{"formula": "(101)-oriented alpha-cristobalite SiO2 with 4.9 surface NH2 sites per nm²", "case": "band of the scissor of NH2 bonded to Si (4 modes per cell) at the reacting site after the step N-H* + HfCl4 → N-HfCl3* + HCl, 1.6 nm² per periodic cell", "xc": "PBEsol", "remark": "not checked against measurements; one of several forms of this termination; the product may have lower forms; rough, from few k-points", "in-plane IR intensity per cell (x + y) [km/mol]": 14}
{"formula": "OH-covered monoclinic HfO2(-111) (2.3 terminal OH nm⁻², 2.3 bridging OH nm⁻²)", "case": "band of the O-H stretch of hydrogen-bonded OH bonded to two Hf (the higher in wavenumber of 2 such; one mode per cell) at the reacting site after the step O-H* + MoOCl4 → O-MoOCl3* + HCl, 1.3 nm² per periodic cell", "xc": "rev-vdW-DF2", "remark": "not checked against measurements; other bonds also changed, which the equation doesn't show; the product may have lower forms", "absolute IR intensity A per cell (E-field perpendicular to the surface) [km/mol]": 62}
{"formula": "Si(110) slab with H atoms on the remaining surface sites", "case": "band of the scissor of SiH2 bonded to Ge and Si (one mode per cell) at the reacting site after the step Si2H6(g) → Si2H5* + H* (at two bonded surface atoms (bare Si and bare Ge)), 1.3 nm² per periodic cell", "xc": "PBEsol", "remark": "not checked against measurements; the product may have lower forms", "absolute IR intensity A per cell (E-field perpendicular to the surface) [km/mol]": 6.2}
{"formula": "β-Si3N4(0001) with 6.0 OH and 6.0 NH per nm²", "case": "band of the symmetric Hf-Cl stretch of Cl bonded to Hf (one mode per cell) at the reacting site after the step O-H* + HfCl4 → O-HfCl3* + HCl, 1.5 nm² cell", "xc": "HSE06-D3(BJ)", "remark": "not checked against measurements; the product may have lower forms; less sure, as it couples to atoms that were held", "absolute IR intensity A per cell (E-field perpendicular to the surface) [km/mol]": 8.6}